crystal	space group	case	method	remark	result
non-crystalline In-Zn oxide of metal composition In:Zn = 1:1	-	O atom (bonded to 3 In; 2.10 Å from the defect) at an O vacancy (charge +2; the missing O was bonded to 3 In and 1 Zn; nearest metals In at 2.1 Å, Zn at 2.5 Å, In at 2.6 Å, In at 2.6 Å and In at 3.5 Å)	LAK on r2SCAN geometries	such values missed their lab check; a learned potential made the glass; includes a lasting rearrangement of the glass	¹⁷O quadrupole coupling C_Q (eQV_zz/h) 4.32 MHz
zinc-blende GaAs	F-43m	Au on Ga's site, charge -2	DFT (r2SCAN)	-	on-site IFC of Au (isotropic) 6.1 eV/Å²
surface reaction AlFI₂_ads → AlFI_ads + I_ads on RhAl(110), Al/Rh termination	-	-	harmonic transition-state theory on rev-vdW-DF2	this method missed its lab check on barriers	log10 of the reactive sticking coefficient at 300 °C 0.0
an isolated pair of neutral F and Xe atoms	-	lowest electronic state found, relative to the separate atoms	scalar-relativistic Hartree-Fock	not checked against measurements	E_int at R = 1.1 Å 50.57 eV; E_int at R = 1.2 Å 31.28 eV; E_int at R = 1.3 Å 19.65 eV; E_int at R = 1.4 Å 12.62 eV; E_int at R = 1.5 Å 8.318 eV; E_int at R = 1.6 Å 5.651 eV
gaseous ZnCl2(OMe2)	-	name: dichloro(dimethyl ether)zinc	ωB97M-V//ωB97X-D3(BJ)	-	Cl 3p component of the MO emptied upon vertical ionization 95 %; r_rms of the orbital vacated on vertical ionisation 2.3 Å
hydroxylated α-Al₂O₃(0001) surface with 15.3 bridging OH groups per nm²	-	band of the symmetric C-H stretch of CH3 bonded to N (2 modes per cell) at the reacting site after the step O-H* + SiMe2(NMe2)2 → O-SiMe2(NMe2)* + HNMe2, 1.4 nm² per periodic cell	r2SCAN+rVV10	such values missed their lab check in r2SCAN+rVV10; the product may have lower forms	min. harmonic freq. in the band 2940 1/cm; highest harmonic frequency in the band 2945 1/cm
Si(100)-(2×1), with one H on each dimer atom	-	adsorbed product of the step Si-H* + Ti(NMe2)4 → Si-Ti(NMe2)3* + HNMe2, coverage 0.85 per nm²	r2SCAN on r2SCAN+rVV10 geometries	the product may have lower forms	vacuum level with the adsorbate relative to that of the adsorbate-free surface -1.00 eV
PCl₃ on clean W(110)	-	coverage 0.88 per nm², reacted: split into P (on W) and 3 × Cl (on W), 3 P-Cl bonds opened	rev-vdW-DF2	the same calculation in r2SCAN+rVV10 missed its lab check; other products may be lower	reactive adsorption energy E_ads vs. gas-phase adsorbate (more negative = stronger binding) -8.14 eV
(101)-oriented α-cristobalite SiO₂ with a single-silanol surface concentration of 4.9 × 10¹⁴ cm⁻²	-	Al atom (in C3H8AlO2; bonded to 2 O, and to 2 O of the surface) of the adsorbed product of the step O-AlMe(OiPr)* + H2O → O-Al(OH)(OiPr)* + CH4 (earlier: AlMe2(OiPr) monomer binds at O-H and loses Me as CH4), at a coverage of 0.61/nm²	r2SCAN+rVV10	the product may have lower forms	minimum Al–O bond length 1.70 Å; Al-O bond length (max) 1.73 Å; minimum Al–O bond distance to the substrate 1.72 Å; d_max(Al–O_surf) 1.94 Å; height z (z = 0 at the top heavy atom of the adsorbate-free surface) 0.8 Å
cobalt disilicide (CoSi₂)	Fm3̄m	Vac_Co center	PBEsol + defect scattering theory	not checked against measurements	dρ_0/dc (c → 0) 10.8 μΩ cm per at.%
layered hexagonal (held flat) GaN with Gd on 8.33% of the cation sites	-	clamped to the wurtzite phase's (0001) plane at +3% biaxial strain, one quasi-random Ga44Gd4N48 cell	r2SCAN+rVV10	-	CN_eff(Ga) 3.4; average bond length l_av of Ga 1.923 Å; CN_eff(Gd) 4.4; average bond length l_av of Gd 2.240 Å; CN_eff(N) 3.2; average bond length l_av of N 1.930 Å
wurtzite aluminum nitride	P6₃mc	Li_Al–Hᵢ pair, lowest formation energy configuration for each q	hybrid DFT (HSE06)	not checked against measurements	lowest of the three principal elastic dipole components, charge -1, Fermi level pinned to the VBM (positive = lattice dilation) 1.4 eV; elastic dipole tensor, middle principal component, q = -1, E_F at VBM, positive if the defect expands the lattice 10.5 eV; maximum eigenvalue of the elastic dipole tensor P_ij for q = -1 and E_F = E_VBM (positive = expansive) 10.5 eV
La-doped wurtzite AlN with La on 16.7% of cation sites	-	(0001) thin film under +2% biaxial strain, one quasirandom Al₄₀La₈N₄₈ supercell	r2SCAN+rVV10	-	average Z*_Born(Al) for directions perpendicular to c 2.61 e; mean BEC of Al along c 2.73 e; average Z*_Born(La) for directions perpendicular to c 3.78 e; mean BEC of La along c 3.98 e; average Z*_Born(N) for directions perpendicular to c -2.80 e; mean BEC of N along c -2.94 e
low-density amorphous InGaZnO₄ (4.75 g/cm³)	-	In atom (bonded to 5 O; 3.66 Å from the defect) at an O vacancy holding one H (charge +1; as H on metal; the missing O was bonded to 2 In and 1 Ga; nearest metals Ga at 1.9 Å, In at 2.1 Å, In at 2.5 Å, Ga at 3.3 Å and In at 3.7 Å)	LAK on r2SCAN geometries	such values missed their lab check, which had only other elements; a learned potential made the glass	nuclear quadrupole interaction constant C_Q(¹¹⁵In) 100 MHz
nitrogen atom bound to the bare copper(111) surface	-	surface coverage 1.14 /nm²	RPBE	the same calculation in r2SCAN+rVV10 missed its lab check	adsorbate binding energy E_b (more negative = stronger binding) -3.46 eV; adsorption energy relative to ½ N₂ 1.60 eV
Σ41 (540)[001] symmetric tilt grain boundary in CsCl-type RuAl	-	-	DFT-PBEsol	not checked against measurements; a lower structure may exist; may depend on the cell's size	ideal work of separation 3.96 J/m2
benzene adsorbed on bare monoclinic ZrO2(-111)	-	coverage 0.75 per nm², intact	RPBE-D3//r2SCAN+rVV10	-	adsorbate binding energy E_b (more negative = stronger binding) -0.77 eV
Ag at the Σ3 (111)[1-10] symmetric tilt grain boundary in bcc Mo	-	one solute atom per 0.69 nm²	DFT (r2SCAN)	not checked against measurements	E_seg^FS (substitutional site in bulk Mo → as-cleaved surface site, negative = bound) -2.11 eV
rhodium (211) surface with adsorbed NH₃	-	slab cell with a surface area of 1.07 nm²	harmonic free energies on rev-vdW-DF2	rough, and ignores reactions	coverage in equilibrium with 10 Pa of NH₃ at 200 °C 0.9 per nm²; coverage in equilibrium with 10 Pa of NH₃ at 300 °C 0.0 per nm²; coverage in equilibrium with 10 Pa of NH₃ at 400 °C 0.0 per nm²
Ce-doped tetragonal ZrO₂ (P42/nmc, 12.5% cation substitution) with dopants sequentially filling adjacent cation planes perpendicular to the a axis of the polar phase	-	Zr₂₈Ce₄O₆₄ supercell, cell shape and volume relaxed to zero stress	r2SCAN+rVV10	-	CN_eff(Ce) 7.3; average bond length l_av of Ce 2.281 Å; CN_eff(Zr) 6.8; average bond length l_av of Zr 2.166 Å; CN_eff(O) 3.4; average bond length l_av of O 2.177 Å
amorphous InGaZnO_x (In/Ga/Zn molar ratio 2/3/1)	-	Zn atom (bonded to 4 O; 3.13 Å from the defect) at interstitial H (charge -1; as a hydroxyl; nearest metals Ga at 2.4 Å, In at 2.6 Å, Ga at 2.6 Å, In at 3.0 Å and Zn at 3.1 Å)	LAK on r2SCAN geometries	such values missed their lab check; a learned potential made the glass; metals trap two of the electrons, and in HSE06 such forms are almost never as stable as charge +1	⁶⁷Zn quadrupolar coupling constant C_Q 13.1 MHz
gas-phase dissociation Hf(SiMe3)(OMe)3 → Hf(OMe)3 + SiMe3	-	-	B2GP-PLYP-D3(BJ)//ωB97X-D3(BJ)	not checked against measurements	bond dissociation energy (BDE) at 0 K 2.87 eV
tetragonal perovskite lead titanate	-	Cu_Ti center, Δμ_i = 0 for all elements, relative to the elemental phases	rev-vdW-DF2 with HSE06 band edges	not checked against measurements	E_form (E_F at midgap) 7.60 eV; equilibrium charge state for a mid-gap Fermi level -2 e
periodic bulk crystal of In₂O₃	Ia-3	etch reaction 1/2 In2O3(s) + 3 HCl(g) + PMe3(g) → InCl3(PMe3)(g) + 1.5 H2O(g)	RPBE//r2SCAN+rVV10	only r2SCAN+rVV10 has a lab check's verdict; the last uptake includes an O atom's return to its site	overall reaction energy per removed atom -2.33 eV